Q: What does r2SCAN meta-GGA give for SrBiO3 (space group C2/c, #15)?
A: The a-axis length is 10.58 Å, the length of lattice vector b is 6.048 Å and the c-axis lattice parameter is 10.33 Å.

Task: estimate the HSE06 hybrid DFT result for HgZn2SSe2 (space group Imm2, #44).
Answer: a-axis length 4.051 Å, length of lattice vector b 4.080 Å, c-axis lattice parameter 17.42 Å, ρ 6.014 g/cm^3, mean NN distance 2.456 Å and minimum distance between any two atoms 2.383 Å

Task: estimate the DFT (PBEsol) result for a film, in (001) orientation, of Tl2ZrBr6 (about 12 Å thick (on the ordered crystal's own axes)).
Answer: ionisation energy 6.48 eV

Task: estimate the WC result for a (110)-oriented TaPd surface (space group P4/mmm, #123) (11.8 Å film).
Answer: average DOS within approximately ±0.2 eV of the Fermi level 0.903 states/eV per atom

Q: What does MS1 give for Ca2LaInSe4 (space group P2/m) (remark: doubtful: the gap is so narrow that the bands may be inverted)?
A: The hole effective mass (harmonic mean over directions) is 0.494 m_e.

Task: estimate the DFT (PBEsol) result for Au6Cu (space group I4/mmm, #139) (remark: doubtful: the cells may differ in a second way, such as a distortion that only some of them made, so their differences needn't come from the stated change).
Answer: enthalpy of formation -0.02 eV per atom

Q: What does r2SCAN meta-GGA give for Co incorporated on the Ni sublattice (Co_{Ni}) in YNiIn2 (space group Cmcm, #63) (1 in 8)?
A: The a-axis length is 4.302 Å, the length of lattice vector b is 10.46 Å, the c-axis lattice parameter is 7.316 Å, the mean dopant–neighbour distance over the 9 closest atoms is 2.798 Å and the volume change per atom is -0.021 %.

Task: estimate the r2SCAN meta-GGA result for Sc substituting for Ta (next to 3 S and 3 Se) in Hf2Ta2SSe7 (space group P3m1) (1 in 6) (remark: doubtful: it includes the strain energy of another functional's geometry).
Answer: energy of substitution -2.75 eV

Q: What does DFT (PBEsol) give for a neutral Al interstitial in YGa4Al (space group Pmma) (48-atom cell)?
A: The average DOS within approximately ±0.4 eV of the Fermi level is 0.358 states/eV per atom.

Q: What does DFT (PBEsol) give for AgAsO3 (space group C2/m, #12) (remark: doubtful: the gap is so narrow that the bands may be inverted)?
A: The hole effective mass (harmonic mean over directions) is 0.625 m_e.

Task: estimate the HSE06 hybrid DFT result for Pd on a lattice site (Pd_{Ge}) (site 2 of 2) in 4H-Ge (1 in 32) (remark: doubtful: it includes the strain energy of another functional's geometry).
Answer: energy of substitution 0.76 eV

Task: estimate the HSE06+D3 result for an ultrathin sheet of BiSb3Se4Te2 (space group Cm, #8) (1 layer) (remark: doubtful).
Answer: ionisation energy 5.89 eV